Task: estimate the DFT-r2SCAN result for As1 Ni1 Ti1(100) surface [No. 62] (12.3 Å film).
Answer: work function 3.17 eV

Task: estimate the DFT-PBEsol result for the (100) surface of CdHg2SSe2 [Cmc21] (19.2 Å film).
Answer: valence band maximum below the vacuum level 5.49 eV